{"compound": "orthorhombic Sr5P2O2", "space_group": "#55", "method": "r2SCAN", "cell volume per atom [Å³ per atom]": 24.6}
{"compound": "hexagonal BeCo2Ge", "space_group": "#187", "method": "r2SCAN", "G [GPa]": 80, "Young's modulus E [GPa]": 207}